Simulation summary

Within r2SCAN meta-GGA, monoclinic strontium carbonate in P21/m, #11 is found to have a formation energy from the elements of -2.47 eV atom⁻¹. As measured, SrCO3 (Pnma) has a formation enthalpy of -1218.4 kJ/mol (298 K).